DFT results

We ran LDA on cubic Sb2Zn (001) (space group Pa-3) (d_slab = 16.4 Å) and found that its computed E_g is 0.0 eV.

We ran LDA on trigonal NiPd (space group P-3m1) and found that its electronic density of states near the Fermi level (within about 0.2 eV) is 1.985 states/eV per atom, its avg. Fermi velocity v_F is 2.015 10⁵ m/s, its spin polarisation in the vicinity of the Fermi level is -74.08 % and its maximum local spin moment is 0.771 μ_B.

When a neutral molybdenum-on-silicon antisite (site 2 of 3) in trigonal C4MoSi3 (space group P3m1) (supercell size: 32 atoms) is calculated with LDA, the electronic density of states near the Fermi level (within about 0.4 eV) is 0.355 states/eV per atom.

When a neutral Cu interstitial in Ga8Se5S3 (space group P3m1) (48-atom cell) is calculated with r²SCAN+D3(BJ), the maximum host-atom displacement is 0.235 angstrom.

When nickel (110) (d_slab = 11.0 Å) is calculated with GGA-PBEsol, the average nearest-neighbor distance is 2.394 angstrom, the film thickness measured between the outermost atomic centers is 9.611 angstrom and the shortest nearest-neighbor distance is 2.361 angstrom.

When rhombohedral ordered Mg0.5Zn0.5O (10-10) (space group R-3m) (d_slab = 4.3 Å) is calculated with PBE+D3(BJ), the ionization potential (IP) is 4.0 eV.

When an indium dopant on a tungsten site (site 1 of 2) in trigonal ordered Mo0.5W0.5N (space group P3m1) (on 1 of 8 sublattice sites) is calculated with r²SCAN (remark: doubtful: it includes the strain energy of another functional's geometry), the energy of substitution is 3.2 eV.

When rhombohedral ordered LiTa0.75Nb0.25O3 (space group R3) is calculated with MACE-MPA-0 (machine-learned potential), the Voigt–Reuss–Hill shear modulus is 76.17 GPa, the Hill Young's modulus E_H is 186.4 GPa, the maximum zone-centre phonon frequency ω_max of the modelled cell is 888.4 1/cm, the mixing enthalpy with respect to R3c LiNbO3 and R3c LiTaO3 is -3.599 meV atom⁻¹, the Poisson's ratio (Hill) is 0.224 and the longitudinal sound speed in the polycrystalline material is 5.735 km s⁻¹.

When a zinc dopant on an aluminum site in monoclinic aluminium chloride (space group C2/m) (12.5% Zn-doped, under -1.5% (001) epitaxial strain) is calculated with PBE+D3(BJ), the unit-cell parameter a is 5.846 angstrom, the lattice parameter b is 10.12 angstrom, the unit-cell parameter c is 6.161 angstrom, the average nearest-neighbor distance at the 6-coordinate dopant site is 2.413 angstrom and the relative variation of the volume per atom is 0.080 %.

We ran MACE-MPA-0 (machine-learned potential) on hexagonal In2PSbSr (11-20) (space group P63mc) (d_slab = 8.8 Å) and found that its surface energy per unit area is 0.5 J/m^2.

When monoclinic As2BaNi2 (001) (space group C2/m) (d_slab = 3.9 Å) is calculated with GGA-PBE (remark: doubtful: it includes the strain energy of another functional's geometry), the surface energy per unit area is 0.6 J/m^2.

When orthorhombic FeNiPd (010) (space group Imm2) (d_slab = 3.5 Å) is calculated with LDA, the electronic density of states near the Fermi level (within about 0.2 eV) is 1.421 states/eV per atom, the spin polarisation in the vicinity of the Fermi level is -77.70 % and the maximum local spin moment is 2.950 μ_B.

We ran SevenNet-l3i5 (machine-learned potential) on HfScSiGe (space group Pmn21) and found that its volume is 18 Å3/atom.

When a neutral vacancy on the cadmium sublattice in a sheet of BiCdClO2 (supercell size: 20 atoms) is calculated with SCAN, the CBM depth below vacuum is 6.0 eV.

We ran r²SCAN on monoclinic Ag2Ni3Sn2 (space group Cm) and found that its unit-cell parameter a is 12.10 angstrom, its lattice parameter b is 4.047 angstrom, its unit-cell parameter c is 5.156 angstrom, its calculated density is 8.988 g cm⁻³, its average nearest-neighbor distance is 2.523 angstrom and its lattice angle β of the conventional cell is 112.9 degrees.

We ran GGA-PBEsol on the (10-11) surface of Fe2Ni3 (space group R-3m) (8.5 Å film) and found that its electronic density of states near the Fermi level (within about 0.2 eV) is 1.078 states/eV per atom, its spin polarisation in the vicinity of the Fermi level is -65.78 % and its maximum local spin moment is 2.790 μ_B.

We ran GGA-PBEsol on tetragonal ordered In0.5Ga0.5Bi (001) (space group P-4m2) (d_slab = 19.2 Å) and found that its average nearest-neighbor distance is 3.004 angstrom, its film thickness measured between the outermost atomic centers is 18.02 angstrom and its shortest nearest-neighbor distance is 2.951 angstrom.

We ran EAM (force field) on the (010) surface of Fe3CoPdNi (space group Amm2) (5.6 Å film) and found that its surface energy per unit area is 1.7 J/m^2.

We ran RPBE on γ-copper(I) bromide (110) (space group F-43m) (d_slab = 4.0 Å) and found that its ionization potential (IP) is 4.6 eV.

When cubic ordered Si0.375Ge0.625 (space group P-43m) is calculated with AM05, the B_0 is 76 GPa.

When Nb2Si3C5 (space group Imm2) is calculated with AM05, the electronic density of states near the Fermi level (within about 0.4 eV) is 0.489 states/eV per atom.

When cubic ordered Zn0.5Cd0.5Ni2O4 (space group F-43m) is calculated with GGA-PBE (remark: doubtful: it includes the strain energy of another functional's geometry), the E_form is -0.9 eV per atom.

We ran PET-OMAD-S (machine-learned potential) on the (100) surface of alpha-ThSi2-type LaSi2 (space group I41/amd) (8.5 Å film) and found that its surface energy per unit area is 0.8 J/m^2.

When the (100) surface of IrCu5 (space group C2/m) (18.8 Å film) is calculated with GGA-PBE (remark: doubtful: it includes the strain energy of another functional's geometry), the surface energy per unit area is 1.4 J/m^2.